DFT results

Formula  System  Method  Remark  Result
clean Ru(0001)  reaction Ru(chd)(CO)3 → C9H7O3Ru* + H* (by C-H scission; Ru(chd)(CO)3 = tricarbonyl(1,3-cyclohexadiene)ruthenium) at a full inhibitor layer of pyridine (bound by pyridine → pyridine*; 2.5 per nm²), slab cell with a surface area of 1.57 nm²  rev-vdW-DF2//r2SCAN+rVV10  not checked against measurements; no path to this product was searched; the inhibitors move aside, over an unknown barrier  ΔE, separated reactants → adsorbed products -1.69 eV
gaseous Mo(PF3)5  -  PBE0-D3(BJ)  -  permanent electric dipole moment 1.93 D; E(HOMO) -7.62 eV; calculated ε_LUMO − ε_HOMO 4.14 eV; ZPVE 141.9 kJ/mol; absolute entropy at 298 K (standard state) 725 J/(mol K); ω of the strongest IR band (harmonic) 916 cm-1
interstitial H2 molecule in a-InGaZnO of composition In:Ga:Zn = 1:2:1  mean over near-void sites  HSE06 (relaxed in HSE06) + transition-state theory with r2SCAN prefactors  a learned potential made the glass; not checked against measurements  decimal logarithm of the per-second rate of the lowest-barrier step from H2 to a metal-bonded H plus a hydroxyl group at 100 °C, charge 0 5.1; decimal logarithm of the per-second rate of the lowest-barrier step from H2 to a metal-bonded H plus a hydroxyl group at 250 °C, charge 0 6.9; decimal logarithm of the per-second rate of the lowest-barrier step from H2 to a metal-bonded H plus a hydroxyl group at 400 °C, charge 0 7.9
cubic In2O3  V_In-H_i, charge -2, on the In site with 6 O at 2.13 to 2.23 Å, atom: In with 6 O at 2.08 to 2.26 Å, 3.3 Å from the defect  r2SCAN ΔSCF  such values missed their lab check, which had only other elements  In 3d BE shift referenced to the same crystallographic site in the pristine host -1.00 eV; In 3d XPS chemical shift vs. the mean of all indium sites in the defect-free crystal -1.04 eV; initial-state contribution to the In 3d core-level shift relative to the same site in the perfect crystal -1.01 eV; final-state contribution to the In 3d core-level shift relative to the same site in the perfect crystal 0.01 eV
gaseous GeMe(NH2)  name: amido(methyl)germanium  B2GP-PLYP-D3(BJ)//ωB97X-D3(BJ)  not checked against measurements  vertical IP 8.51 eV; adiabatic ionisation potential (AIP) 8.12 eV
O adsorbed on Si-terminated NiSi2(111)  O coverage 2.0 atoms/nm², lowest-energy site  rev-vdW-DF2  -  maximum displacement of the host atoms 0.16 Å; host deformation energy 0.16 eV
diamond cubic Si  Tc_Si, ground-state configuration in each charge state  DFT (r2SCAN)  -  relaxation volume (charge state -1, electron reservoir at the VBM) -0.6 Å³; Ω_rel for q = -1 with EF at the conduction-band minimum 2.2 Å³; slope of defect formation energy vs. (001) biaxial tensile strain, charge state -1, Fermi level at VBM 5 meV/%; strain sensitivity of the charged-state formation energy at the VBM, q = -1, uniaxial tensile stress along [110], signed per unit tensile strain 2 meV/%
amorphous multicomponent oxide with In, Ga and Zn cations in a mole ratio of 5:1:3  O atom (bonded to 1 In, 1 Ga and 2 Zn at 1.99 to 2.10 Å), quenched, defect-free, sample ID 3  DFT (r2SCAN)  such values missed their lab check; a learned potential made the glass; the sign means little, as η is near 1  ¹⁷O quadrupolar coupling constant C_Q 2.19 MHz; EFG asymmetry parameter η 0.95
a-Si3N4 surface bearing 4.3 NH2 groups and 4.3 NH groups per nm²  reaction N-H* + MoO2Cl2 → N-MoO2Cl* + HCl at a full inhibitor layer of acetic acid (bound by AcOH + NH2* → C2H3O2* + NH3; 4.3 per nm²), less one molecule per cell,, 1.16 nm² supercell, gas pressure 10 Pa  transition-state theory on optB88-vdW//r2SCAN+rVV10  not checked against measurements; its edge-sharing tetrahedra may be unusually reactive; one patch of a glass that a learned potential made; the slab has a lower form; with estimated vibrations  log10 of the net turnover frequency in s⁻¹ at 250 °C, neglecting competing reactions 0.8; log10 of the net turnover frequency in s⁻¹ at 400 °C, neglecting competing reactions 0.5; log10 of the net turnover frequency in s⁻¹ at 550 °C, neglecting competing reactions 0.3
Mo(PF2)2(PF3)3* → Mo(PF2)(PF3)3* + PF2* on Mo(110)  -  harmonic transition-state theory on rev-vdW-DF2  this method missed its lab check on barriers; the path may not begin at the reactant's pose  300 °C reverse rate constant per site at unit coverages, log10(k/s⁻¹) 7.9
clean W(110)  reaction Hf(NMe2)4 → Hf(NMe2)3* + NMe2* (Hf(NMe2)4 = tetrakis(dimethylamido)hafnium) at a full inhibitor layer of 3-hexyne (bound by hexyne → C6H9* + ½ H2; 3.4 per nm²), less one molecule per cell,, slab cell with a surface area of 1.48 nm²  optB88-vdW//r2SCAN+rVV10  not checked against measurements  ETS − E(separated reactants) 0.42 eV; activation energy from the adsorbed state 1.48 eV; transition-state destabilization by the inhibitor (positive if raised), inhibited minus uninhibited surface at their respective best sites 3.38 eV; ΔE, separated reactants → adsorbed products -0.20 eV
methylated amorphous SiO2 (a model of SiOCH), with 2.8 Si-CH3 and 1.4 OH per nm²  reaction O-H* + Ru(tmm)(CO)3 → O-Ru(CO)3(tmm·H)* (Ru(tmm)(CO)3 = tricarbonyl(trimethylenemethane)ruthenium), 1.45 nm² cell  r2SCAN+rVV10  one patch of a glass that a learned potential made; the saddle may be that of another motion; the slab may have a lower form  dTS(H–C) of the bond formed in the reaction 1.87 Å; dTS(Ru–O) of the bond formed in the reaction 2.70 Å; O–H separation at the saddle point for the bond that breaks 0.99 Å; lower bound on the magnitude of the imaginary vibrational frequency at the transition state 77 cm-1; zero-point vibrational energy (ZPVE) correction to the transition-state energy vs separated reactants -0.02 eV